According to HSE06, as a correction to r²SCAN+rVV10, Bi2OSe2(001) [No. 129] has an ionization potential from the HSE06 hybrid functional of 5.44 eV and a depth of the HSE06 conduction band edge below the vacuum level at the most stable surface of 4.43 eV.

At the HSE06, as a correction to r²SCAN+rVV10 level, the (100) face of sodium magnesium fluoride (Na2Mg3F8) [No. 12] shows an ionization potential from the HSE06 hybrid functional of 8.33 eV and a depth of the HSE06 conduction band edge below the vacuum level at the most stable surface of -0.81 eV.

According to HSE06, as a correction to r²SCAN+rVV10, the (01-12) surface of Mg2GaCr3S8 [R-3m] has an ionization potential from the HSE06 hybrid functional of 6.98 eV and a depth of the HSE06 conduction band edge below the vacuum level at the most stable surface of 4.60 eV.

At the HSE06, as a correction to r²SCAN+rVV10 level, SnB2O3F2(10-10) [No. 157] shows an ionization potential from the HSE06 hybrid functional of 7.05 eV and an electron affinity χ calculated with HSE06 of 1.25 eV.

At the HSE06, as a correction to r²SCAN+rVV10 level, defect chalcopyrite zinc gallium selenide(102) [No. 82] (atoms: as cut) shows an ionization potential from the HSE06 hybrid functional of 5.90 eV and an electron affinity χ calculated with HSE06 of 3.35 eV.

According to HSE06, as a correction to r²SCAN+rVV10, ordered In0.75Al0.25P(110) [No. 121] has an ionization potential from the HSE06 hybrid functional of 5.77 eV and a depth of the HSE06 conduction band edge below the vacuum level at the most stable surface of 3.72 eV.

At the HSE06, as a correction to r²SCAN+rVV10 level, the (001) face of sodium magnesium phosphide (NaMg4P3) [No. 123] (against: water) (remark: the crystal distorts in a learned potential) shows an ionization potential from the HSE06 hybrid functional of 4.19 eV and an electron affinity χ calculated with HSE06 of 2.76 eV.

At the HSE06, as a correction to r²SCAN+rVV10 level, alpha-sodium cobalt phosphate(110) (remark: about 0.3 eV less on a face of like energy) shows an ionization potential from the HSE06 hybrid functional of 7.81 eV and a depth of the HSE06 conduction band edge below the vacuum level at the most stable surface of 2.88 eV.

At the HSE06, as a correction to r²SCAN level, zircon-type thorium germanate(100) (atoms: as cut, against: GaAs) shows an ionization potential from the HSE06 hybrid functional of 8.68 eV and an electron affinity χ calculated with HSE06 of 2.84 eV.

According to HSE06, as a correction to r²SCAN+U+rVV10, MnBaTeO6(0001) [No. 149] (remark: about 2.7 eV more on a face of like energy) has an ionization potential from the HSE06 hybrid functional of 4.97 eV and a depth of the HSE06 conduction band edge below the vacuum level at the most stable surface of 0.72 eV.

At the HSE06, as a correction to r²SCAN+U level, the (100) face of magnesium nickel oxide (MgNi3O4) [No. 221] (against: GaAs) (remark: from the mean of two faces 0.4 eV apart) shows an ionization potential from the HSE06 hybrid functional of 5.76 eV and an electron affinity χ calculated with HSE06 of 1.09 eV.

At the HSE06, as a correction to r²SCAN+U+rVV10 level, the (11-20) surface of Ni2ScSbO6 [R3] (remark: from the mean of two faces 0.3 eV apart) shows an ionization potential from the HSE06 hybrid functional of 8.03 eV and a depth of the HSE06 conduction band edge below the vacuum level at the most stable surface of 3.55 eV.